First-principles data

Crystal & Symmetry & Theory & Remark & Result \\
\hline
double perovskite LiLa2ReO6 & - & DFT-r2SCAN & - & mean spins with what they induce (Re) 2 μB \\
EuPd2Ge & Pnma & r2SCAN+U & - & mean spins with what they induce (Eu) 7.12 μB \\
NiP2TeO8 & No. 2 & r2SCAN+U & - & mean spins with what they induce (Ni) 2 μB \\
Gd2Hf2O5S2 & No. 139 & DFT-r2SCAN & - & mean spins with what they induce (Gd) 7 μB \\
V2MnFe & No. 225 & DFT-r2SCAN & may be wrong, to judge by measurements & mean spins with what they induce (V) 2.18 μB; mean spins with what they induce (Mn) 2.84 μB; mean spins with what they induce (Fe) 2.51 μB \\
BaVF5 & No. 19 & r2SCAN+U & - & mean spins with what they induce (V) 2 μB \\
NiRu4Ir5 & No. 123 & DFT-r2SCAN & - & mean spins with what they induce (Ni) 0.44 μB \\
Sr3ScV2O9 & No. 164 & DFT-r2SCAN & - & mean spins with what they induce (V) 0.50 μB \\
CuPdP2O7 & C2/c & r2SCAN+U & Some of its fitted couplings may be false, so none of these values can be relied on & mean spins with what they induce (Cu) 1 μB \\
Al2CrO5 & Cmcm & r2SCAN+U & - & mean spins with what they induce (Cr) 2 μB \\
spinel LiInCr4O8 & - & r2SCAN+U & - & mean spins with what they induce (Cr) 3 μB \\
Nb6PtSn & No. 200 & DFT-r2SCAN & - & mean spins with what they induce (Nb) 0.18 μB; mean spins with what they induce (Pt) 0.15 μB \\
Ba2FeRuO6 & No. 225 & DFT-r2SCAN & - & mean spins with what they induce (Fe) 4.66 μB; mean spins with what they induce (Ru) 2.82 μB \\
Cs2NiAuO4 & No. 43 & r2SCAN+U+rVV10 & - & mean spins with what they induce (Ni) 1 μB \\
C18H10Cl8CuF4N2S2 & No. 2 & r2SCAN+rVV10 & - & mean spins with what they induce (Cu) 1 μB \\
ZnFeP2O7 & P-1 & r2SCAN+U & - & mean spins with what they induce (Fe) 4 μB \\